When a neutral V_Au center in InAuCuBi (P3m1) (cell size N_atoms = 36) is calculated with r2SCAN meta-GGA, the mean outward relaxation of the nearest neighbours around the defect is -0.069 angstrom and the maximum change in position of a host atom is 0.103 angstrom.

When a neutral Sb_Ti center in TiNi9Sb2 (P4/mmm) (cell size N_atoms = 48) is calculated with r2SCAN meta-GGA, the mean outward relaxation of the nearest neighbours around the defect is 0.050 angstrom and the maximum change in position of a host atom is 0.054 angstrom.

When a neutral N vacancy (next to 1 Al and 3 Ga) in Ga2AlN2P (P63mc) (36-atom cell) is calculated with r2SCAN meta-GGA, the mean outward relaxation of the nearest neighbours around the defect is -0.019 angstrom and the maximum change in position of a host atom is 0.104 angstrom.

We ran r2SCAN meta-GGA on a neutral Nb vacancy (site 2 of 7) in TaNb7As2P6 (Cm) (32-atom cell) and found that its mean outward relaxation of the nearest neighbours around the defect is -0.035 angstrom and its maximum change in position of a host atom is 0.079 angstrom.

When a neutral V_Ir center in NbFeIrAl (F-43m) (cell size N_atoms = 32) is calculated with GGA-PBEsol, the mean outward relaxation of the nearest neighbours around the defect is -0.105 angstrom and the maximum change in position of a host atom is 0.167 angstrom.

When a neutral La vacancy in LaNiGeN (P4/nmm) (32-atom cell) is calculated with r2SCAN meta-GGA, the mean outward relaxation of the nearest neighbours around the defect is 0.168 angstrom and the maximum change in position of a host atom is 0.197 angstrom.

We ran r2SCAN meta-GGA on a neutral V_Sb center in Hf5Co2Sb (Fmmm) (cell size N_atoms = 32) and found that its mean outward relaxation of the nearest neighbours around the defect is 0.011 angstrom and its maximum change in position of a host atom is 0.086 angstrom.

When a neutral Ni-on-Ag antisite in NiAgAl2 (P4/mmm) (32-atom cell) is calculated with r2SCAN meta-GGA, the mean outward relaxation of the nearest neighbours around the defect is -0.067 angstrom and the maximum change in position of a host atom is 0.080 angstrom.

When a neutral Bi_Se center in Ca4NBiSe (Cmcm) (cell size N_atoms = 28) is calculated with r2SCAN meta-GGA, the mean outward relaxation of the nearest neighbours around the defect is 0.011 angstrom and the maximum change in position of a host atom is 0.055 angstrom.

When a neutral Ni-on-Mg antisite (site 1 of 3) in Mg5Pt6Ni (Immm) (36-atom cell) is calculated with r2SCAN meta-GGA, the mean outward relaxation of the nearest neighbours around the defect is -0.039 angstrom and the maximum change in position of a host atom is 0.066 angstrom.

We ran r2SCAN meta-GGA on a neutral V_Cu center (7-fold site) in CaCu6Sb4 (P3) (cell size N_atoms = 33) and found that its mean outward relaxation of the nearest neighbours around the defect is -0.056 angstrom and its maximum change in position of a host atom is 0.226 angstrom.

We ran r2SCAN meta-GGA on a neutral V_Ni center in Fe7Ni (I4/mmm) (cell size N_atoms = 32) and found that its mean outward relaxation of the nearest neighbours around the defect is -0.094 angstrom and its maximum change in position of a host atom is 0.094 angstrom.

We ran r2SCAN meta-GGA on a neutral V_Al center (site 1 of 6) in GaAl6P3As4 (Imm2) (cell size N_atoms = 28) and found that its mean outward relaxation of the nearest neighbours around the defect is 0.013 angstrom and its maximum change in position of a host atom is 0.020 angstrom.

When a neutral Ru vacancy in SrRuZnP (P4/nmm) (32-atom cell) is calculated with r2SCAN meta-GGA, the mean outward relaxation of the nearest neighbours around the defect is -0.004 angstrom and the maximum change in position of a host atom is 0.078 angstrom.

When a neutral V_C center (site 5 of 5) in Ti2Zr2MoC5 (R3m) (cell size N_atoms = 40) is calculated with r2SCAN meta-GGA, the mean outward relaxation of the nearest neighbours around the defect is 0.083 angstrom and the maximum change in position of a host atom is 0.133 angstrom.

We ran r2SCAN meta-GGA on a neutral S_Sn center in Nb3SnS6 (P6_322) (cell size N_atoms = 40) and found that its mean outward relaxation of the nearest neighbours around the defect is 0.102 angstrom and its maximum change in position of a host atom is 0.363 angstrom.

We ran r2SCAN meta-GGA on a neutral Al vacancy in InGa2AlP4 (I-4) (40-atom cell) and found that its mean outward relaxation of the nearest neighbours around the defect is -0.012 angstrom and its maximum change in position of a host atom is 0.052 angstrom.

When a neutral O vacancy (next to 2 Ti) in Ba3Ti2MnO9 (P-3m1) (45-atom cell) is calculated with r2SCAN meta-GGA, the mean outward relaxation of the nearest neighbours around the defect is 0.244 angstrom and the maximum change in position of a host atom is 0.308 angstrom.

We ran r2SCAN meta-GGA on a neutral V_In center in In2AsBi (P-4m2) (cell size N_atoms = 32) and found that its mean outward relaxation of the nearest neighbours around the defect is -0.395 angstrom and its maximum change in position of a host atom is 0.603 angstrom.

When a neutral V_Pd center in Cs3PdH5 (P4/mbm) (cell size N_atoms = 36) is calculated with r2SCAN meta-GGA, the mean outward relaxation of the nearest neighbours around the defect is -0.543 angstrom and the maximum change in position of a host atom is 0.735 angstrom.

We ran r2SCAN meta-GGA on a neutral V_Ge center (site 3 of 6) in Sn3Ge7Si2 (C2) (cell size N_atoms = 36) and found that its mean outward relaxation of the nearest neighbours around the defect is -0.204 angstrom and its maximum change in position of a host atom is 0.410 angstrom.

When a neutral Mg_Na center in KNaMg2Bi2 (P4mm) (cell size N_atoms = 24) is calculated with r2SCAN meta-GGA, the mean outward relaxation of the nearest neighbours around the defect is -0.027 angstrom and the maximum change in position of a host atom is 0.046 angstrom.

We ran r2SCAN meta-GGA on a neutral V_Hf center in HfZnGa2 (P4/mmm) (cell size N_atoms = 32) and found that its mean outward relaxation of the nearest neighbours around the defect is -0.105 angstrom and its maximum change in position of a host atom is 0.117 angstrom.

We ran r2SCAN meta-GGA on a neutral V_Zr center (site 2 of 2) in Zr3Ta4C7 (P-1) (cell size N_atoms = 42) and found that its mean outward relaxation of the nearest neighbours around the defect is 0.103 angstrom and its maximum change in position of a host atom is 0.119 angstrom.

When a neutral Pt vacancy (site 1 of 4) in TaPt9Ga2 (P4/mmm) (24-atom cell) is calculated with r2SCAN meta-GGA, the mean outward relaxation of the nearest neighbours around the defect is -0.047 angstrom and the maximum change in position of a host atom is 0.074 angstrom.

We ran r2SCAN meta-GGA on a neutral V_Zr center (site 2 of 2) in ScHfZr6 (P-6m2) (cell size N_atoms = 24) and found that its mean outward relaxation of the nearest neighbours around the defect is 0.003 angstrom and its maximum change in position of a host atom is 0.080 angstrom.

When a neutral V_Ni center (next to 6 Fe, 2 Ni and 4 Pt) in MnFe4Pt3Ni4 (Pmmm) (cell size N_atoms = 48) is calculated with r2SCAN meta-GGA, the mean outward relaxation of the nearest neighbours around the defect is -0.012 angstrom and the maximum change in position of a host atom is 0.110 angstrom.

When a neutral V_Sc center in Sc2Pd2Ag (P4/mbm) (cell size N_atoms = 30) is calculated with r2SCAN meta-GGA, the mean outward relaxation of the nearest neighbours around the defect is -0.217 angstrom and the maximum change in position of a host atom is 0.295 angstrom.

When a neutral V_Pd center (13-fold site) in Ti4CrPd3 (P4/mmm) (cell size N_atoms = 32) is calculated with r2SCAN meta-GGA, the mean outward relaxation of the nearest neighbours around the defect is -0.047 angstrom and the maximum change in position of a host atom is 0.215 angstrom.

We ran r2SCAN meta-GGA on a neutral V_Sb center (site 1 of 7) in InGa7PSb7 (Cm) (cell size N_atoms = 32) and found that its mean outward relaxation of the nearest neighbours around the defect is -0.288 angstrom and its maximum change in position of a host atom is 0.875 angstrom.

We ran r2SCAN meta-GGA on a neutral V_Co center (14-fold site) in Fe2Co3Pt (P4/mmm) (cell size N_atoms = 24) and found that its mean outward relaxation of the nearest neighbours around the defect is -0.032 angstrom and its maximum change in position of a host atom is 0.060 angstrom.

We ran r2SCAN meta-GGA on a neutral V_Sn center (next to 3 C and 1 Si) in Sn2Si7C (R3m) (cell size N_atoms = 40) and found that its mean outward relaxation of the nearest neighbours around the defect is 0.212 angstrom and its maximum change in position of a host atom is 0.345 angstrom.